When bis(cyclopentadienyl)dihydridomolybdenum adsorbed on a full inhibitor layer of butanethiol (bound by BuSH → C4H9S* + ½ H2; 6.1 per nm²), less one molecule per cell, on W (110), bare (10 Pa gas pressure, 1.48 nm² cell) is calculated with transition-state theory on r2SCAN+rVV10 (remark: not checked against measurements; the reference layer relaxed to a lower form; with estimated vibrations), the lg θ_eq for molecular adsorption at 250 °C, with no reactions considered is -8.4.
We ran r2SCAN+rVV10 on the reaction Mo(CO)6 → Mo(CO)5* + CO* at a full inhibitor layer of bis(dimethylamino)dimethylsilane (bound by SiMe2(NMe2)2 → SiC4H12N* + C2H6N*; 1.1 per nm²), less one molecule per cell, on clean TiN (100) facet (1.78 nm² surface unit cell) (remark: not checked against measurements; its electronic state is in doubt) and found that its reaction energy from the separated reactants to the adsorbed products is -2.19 eV.
We ran transition-state theory on r2SCAN+rVV10 on hydridodimethylaluminium adsorbed on a full inhibitor layer of (dimethylamino)trimethylsilane (bound by SiMe3(NMe2) + H* → SiC3H9* + C2H7N; 0.7 per nm²) on methylated amorphous SiO2 as a model for SiOCH, with 2.8 Si–CH3 nm⁻² and 1.4 OH nm⁻² (1.45 nm² surface unit cell) (remark: not checked against measurements; one patch of a glass that a learned potential made; the slab may have a lower form; with estimated vibrations) and found that its Arrhenius E_des for intact molecular desorption at 250 °C is 0.84 eV, its log10 of the pre-exponential factor for molecular desorption in s⁻¹ at 250 °C is 19.0, its 150 °C rate constant for desorption as the intact molecule, as log10(k/s⁻¹) is 9.0, its 250 °C rate constant for desorption as the intact molecule, as log10(k/s⁻¹) is 10.9 and its 350 °C rate constant for desorption as the intact molecule, as log10(k/s⁻¹) is 12.2.
When the reaction Hf(NMe2)4 → C8H23HfN4* + H* (by C-H scission; Hf(NMe2)4 = tetrakis(dimethylamido)hafnium) at a full inhibitor layer of 1-octanethiol (bound by OctSH → C8H17S* + ½ H2; 5.7 per nm²), less one molecule per cell, on Ru (0001), bare (10 Pa gas pressure, 1.57 nm² cell) is calculated with transition-state theory on optB88-vdW//r2SCAN+rVV10 (remark: not checked against measurements; from a constrained structure, not a true saddle; the final products' energy is unknown; the reference layer relaxed to a lower form; with estimated vibrations), the log10(net TOF / s⁻¹) at 150 °C, without competing reactions is -36.1, the log10(net TOF / s⁻¹) at 250 °C, without competing reactions is -30.5 and the log10(net TOF / s⁻¹) at 350 °C, without competing reactions is -26.6.
We ran rev-vdW-DF2//r2SCAN+rVV10 on (tert-butylimido)tris(dimethylamido)tantalum adsorbed on a full inhibitor layer of butanethiol (bound by BuSH → C4H9S* + ½ H2; 6.1 per nm²), less one molecule per cell, on Cu (111), bare (1.48 nm² surface unit cell) (remark: not checked against measurements) and found that its E_ads of the molecule (negative = bound) is -0.59 eV.
We ran transition-state theory on r2SCAN+rVV10 on the reaction O-H* + Y(MeCp)3 → O-Y(MeCp)2* + MeCpH (Y(MeCp)3 = tris(methylcyclopentadienyl)yttrium) at a full inhibitor layer of aniline (bound by aniline + OH* → C6H6N* + H2O; 4.2 per nm²), less one molecule per cell, on amorphous HfO2 with 6.7 OH per nm² (1.19 nm² cell, gas at 10 Pa) (remark: not checked against measurements; a surface atom is drawn up, over an unknown barrier; an unconfirmed saddle; one patch of a glass that a learned potential made; with estimated vibrations) and found that its log10(net TOF / s⁻¹) at 150 °C, without competing reactions is -20.7, its log10(net TOF / s⁻¹) at 250 °C, without competing reactions is -17.4 and its log10(net TOF / s⁻¹) at 350 °C, without competing reactions is -15.1.